MnP-type PtSi(010) with one adsorbed N atom per cell, 134 Å² surface cell | PBEsol + Boltzmann transport (remark: the same calculation in r2SCAN missed its lab check on pure metals) | surface diffuseness 1 − p (0 = fully specular) 0.674 | resistivity increase due to surface scattering times film thickness, per surface, for thick films, averaged over the direction of current flow 20.18 μΩ cm nm | (ρ − ρ_bulk)·d per surface of a thick film, current parallel to [100] 20.71 μΩ cm nm | (ρ − ρ_bulk)·d per surface of a thick film, current parallel to [001] 19.68 μΩ cm nm | σd (diffuse scattering, per defect) 51.0 Å² | increase in ρt over the clean surface, normalized to 1 defect per nm² 15.25 μΩ cm nm
fcc Al(111) under a monolayer of hexagonal BN, surface cell area 111 Å² | r2SCAN + Boltzmann transport (remark: this method missed its lab check) | surface diffuseness 1 − p (0 = fully specular) 0.477 | slope of film resistivity versus inverse thickness per surface, thick-film limit 4.52 μΩ cm nm
clean, atomically flat fcc Rh(210), primitive surface unit cell | PBEsol + Boltzmann transport (remark: the same calculation in r2SCAN missed its lab check) | surface diffuseness 1 − p (0 = fully specular) 0.874 | resistivity increase due to surface scattering times film thickness, per surface, for thick films, averaged over the direction of current flow 5.54 μΩ cm nm | (ρ − ρ_bulk)·d per surface of a thick film, current parallel to [001] 5.99 μΩ cm nm | (ρ − ρ_bulk)·d per surface of a thick film, current parallel to [1-20] 5.08 μΩ cm nm | surface diffuseness 1 − p of the unrelaxed structure (0 = fully specular) 0.875 | Δρ·d per surface, thick-film limit, p = 0 6.34 μΩ cm nm
thin melt-quenched Ru cap on face-centered cubic Rh(100), layer loading 28 atoms per square nanometre, mean of 2 model structures, 116 Å² cell in plane | PBEsol + Boltzmann transport (remark: the same calculation in r2SCAN missed its lab check; a learned potential made the layer; so thin a layer can crystallize, which makes the result depend on the cell) | surface diffuseness 1 − p (0 = fully specular) 0.456 | slope of film resistivity versus inverse thickness per surface, thick-film limit 3.06 μΩ cm nm
hcp Ru(0001) roughened by 0.5 monolayer of its own atoms on random lattice sites and then under a thin melt-quenched RuO2 layer, layer of 41 atoms per nm², mean of 2 samples, 101 Å² surface cell | LAK + Boltzmann transport (remark: the same calculation in r2SCAN missed its lab check; a learned potential made the layer) | surface diffuseness 1 − p (0 = fully specular) 0.786 | slope of film resistivity versus inverse thickness per surface, thick-film limit 5.63 μΩ cm nm
MnP-type RhSi(010) with a flat, clean surface, primitive surface cell | LAK + Boltzmann transport (remark: the same calculation in r2SCAN missed its lab check on pure metals) | surface diffuseness 1 − p (0 = fully specular) 0.702 | resistivity increase due to surface scattering times film thickness, per surface, for thick films, averaged over the direction of current flow 142.43 μΩ cm nm | (ρ − ρ_bulk)·d per surface of a thick film, current parallel to [100] 233.71 μΩ cm nm | (ρ − ρ_bulk)·d per surface of a thick film, current parallel to [001] 50.93 μΩ cm nm | surface diffuseness 1 − p of the unrelaxed structure (0 = fully specular) 0.782 | Δρ·d per surface, thick-film limit, p = 0 202.76 μΩ cm nm
bcc Mo(110) under a thin melt-quenched Ta layer, layer loading 28 atoms per square nanometre, mean of 2 model structures, 112 Å² cell in plane | PBEsol + Boltzmann transport (remark: the same calculation in r2SCAN missed its lab check; a learned potential made the layer; so thin a layer can crystallize, which makes the result depend on the cell; the samples are probably one ordered structure) | surface diffuseness 1 − p (0 = fully specular) 0.076 | resistivity increase due to surface scattering times film thickness, per surface, for thick films, averaged over the direction of current flow 0.78 μΩ cm nm | (ρ − ρ_bulk)·d per surface of a thick film, current parallel to [001] 0.84 μΩ cm nm | (ρ − ρ_bulk)·d per surface of a thick film, current parallel to [1-10] 0.71 μΩ cm nm
fcc-Ir(111) + 1 F adatom/cell, surface cell area 102 Å² | LAK + Boltzmann transport (remark: the same calculation in r2SCAN missed its lab check) | surface diffuseness 1 − p (0 = fully specular) 0.578 | slope of film resistivity versus inverse thickness per surface, thick-film limit 3.42 μΩ cm nm | σd (diffuse scattering, per defect) 10.2 Å² | increase in ρt over the clean surface, normalized to 1 defect per nm² 0.61 μΩ cm nm
fcc-Cu(110) + 1 Cl adatom/cell, surface cell area 108 Å² | LAK + Boltzmann transport (remark: the same calculation in r2SCAN missed its lab check) | surface diffuseness 1 − p (0 = fully specular) 0.192 | resistivity increase due to surface scattering times film thickness, per surface, for thick films, averaged over the direction of current flow 2.53 μΩ cm nm | (ρ − ρ_bulk)·d per surface of a thick film, current parallel to [1-10] 1.72 μΩ cm nm | (ρ − ρ_bulk)·d per surface of a thick film, current parallel to [001] 3.34 μΩ cm nm | σd (diffuse scattering, per defect) 8.8 Å² | increase in ρt over the clean surface, normalized to 1 defect per nm² 1.16 μΩ cm nm
fluorite-structured PtAl₂(110) with one nitrogen adatom in each surface cell, surface cell area 148 Å² | r2SCAN + Boltzmann transport (remark: this method missed its lab check on pure metals) | surface diffuseness 1 − p (0 = fully specular) 0.668 | resistivity increase due to surface scattering times film thickness, per surface, for thick films, averaged over the direction of current flow 9.71 μΩ cm nm | (ρ − ρ_bulk)·d per surface of a thick film, current parallel to [1-10] 9.28 μΩ cm nm | (ρ − ρ_bulk)·d per surface of a thick film, current parallel to [001] 10.15 μΩ cm nm | σd (diffuse scattering, per defect) 45.0 Å² | increase in ρt over the clean surface, normalized to 1 defect per nm² 6.54 μΩ cm nm
fcc Cu(100) under a thin melt-quenched TaN layer, layer of 45 atoms per nm², mean of 2 samples, 102 Å² surface cell | LAK + Boltzmann transport (remark: the same calculation in r2SCAN missed its lab check; a learned potential made the layer) | surface diffuseness 1 − p (0 = fully specular) 1.022 | slope of film resistivity versus inverse thickness per surface, thick-film limit 11.66 μΩ cm nm
Ti-adsorbed bcc W(110), 1 Ti atom per simulation cell, surface cell area 114 Å² | PBEsol + Boltzmann transport (remark: the same calculation in r2SCAN missed its lab check; a lower electronic state was found but not used) | surface diffuseness 1 − p (0 = fully specular) 0.403 | resistivity increase due to surface scattering times film thickness, per surface, for thick films, averaged over the direction of current flow 5.41 μΩ cm nm | (ρ − ρ_bulk)·d per surface of a thick film, current parallel to [001] 6.39 μΩ cm nm | (ρ − ρ_bulk)·d per surface of a thick film, current parallel to [1-10] 4.42 μΩ cm nm | σd (diffuse scattering, per defect) 39.0 Å² | increase in ρt over the clean surface, normalized to 1 defect per nm² 5.23 μΩ cm nm
C54 TiSi2(001) roughened by 0.5 monolayer of its own atoms on random lattice sites, mean of 2 samples, 157 Å² surface cell, with a the shortest axis and c the longest | r2SCAN + Boltzmann transport (remark: this method missed its lab check on pure metals; the bare face reconstructs in this cell) | surface diffuseness 1 − p (0 = fully specular) 0.774 | resistivity increase due to surface scattering times film thickness, per surface, for thick films, averaged over the direction of current flow 12.72 μΩ cm nm | (ρ − ρ_bulk)·d per surface of a thick film, current parallel to [100] 14.74 μΩ cm nm | (ρ − ρ_bulk)·d per surface of a thick film, current parallel to [010] 10.69 μΩ cm nm
Zr-terminated CuAl2-type Zr2Si(110) with a flat, clean surface, cut with its top layer 0.87 Å above the next (Si) layer, primitive surface cell | LAK + Boltzmann transport (remark: the same calculation in r2SCAN missed its lab check on pure metals) | surface diffuseness 1 − p (0 = fully specular) 0.303 | resistivity increase due to surface scattering times film thickness, per surface, for thick films, averaged over the direction of current flow 10.24 μΩ cm nm | (ρ − ρ_bulk)·d per surface of a thick film, current parallel to [001] 4.55 μΩ cm nm | (ρ − ρ_bulk)·d per surface of a thick film, current parallel to [1-10] 15.94 μΩ cm nm | surface diffuseness 1 − p of the unrelaxed structure (0 = fully specular) 0.257 | Δρ·d per surface, thick-film limit, p = 0 33.81 μΩ cm nm
Si-terminated C49 ZrSi2(110) with a flat, clean surface, cut with its top layer 0.52 Å above the next (Zr) layer, primitive surface cell | LAK + Boltzmann transport (remark: the same calculation in r2SCAN missed its lab check on pure metals; a lower electronic state was found but not used) | surface diffuseness 1 − p (0 = fully specular) 0.707 | resistivity increase due to surface scattering times film thickness, per surface, for thick films, averaged over the direction of current flow 40.97 μΩ cm nm | (ρ − ρ_bulk)·d per surface of a thick film, current parallel to [001] 23.54 μΩ cm nm | (ρ − ρ_bulk)·d per surface of a thick film, current parallel to [1-10] 58.43 μΩ cm nm | surface diffuseness 1 − p of the unrelaxed structure (0 = fully specular) 0.688 | Δρ·d per surface, thick-film limit, p = 0 57.98 μΩ cm nm
L12 Al3Zr(111) under a thin melt-quenched SiO2 layer, layer loading 39 atoms per square nanometre, mean of 2 model structures, 116 Å² cell in plane | PBEsol + Boltzmann transport (remark: the same calculation in r2SCAN missed its lab check on pure metals; a learned potential made the layer; a wider cell would probably scatter more) | surface diffuseness 1 − p (0 = fully specular) 0.634 | slope of film resistivity versus inverse thickness per surface, thick-film limit 10.92 μΩ cm nm